At the GGA-PBEsol level, Ba2DySbS6 (space group Fm-3m) shows a heat of formation of -1.37 eV per atom.
According to r²SCAN, YScAuAg (space group F-43m) has a lattice constant a of 7.007 angstrom, a mass density of 8.469 g/cm³, an avg. NN distance rNN of 3.034 angstrom and a shortest nearest-neighbor distance of 3.034 angstrom.